First-principles data

Formula & Symmetry & Theory & Effective mass of electrons [m_e] \\
\hline
KAuS2 & P4/mbm & TASK & 0.78 \\